Calculated properties

Q: What does HSE give for La2Co2B3C (P1) (remark: doubtful: it includes the strain energy of another functional's geometry)?
A: The heat of formation is -0.08 eV/atom.

Task: estimate the r²SCAN result for intermetallic Mg3Ni2PdGa3 (P-6).
Answer: heat of formation -0.38 eV/atom

Q: What does rVV10 give for Pb substituting for Ga (site 4 of 4) in Ga4SeS3 (P-6m2) (1 in 24) (remark: doubtful)?
A: The total magnetization of the cell is 0.250 μB and the maximum spin magnetic moment on a single atom is 0.030 μB.

Task: estimate the GGA-PBEsol result for the point defect Ag_Ru in intermetallic RuAl2 (I4/mmm) (1 in 16).
Answer: calculated HOMO-LUMO gap 0.000 eV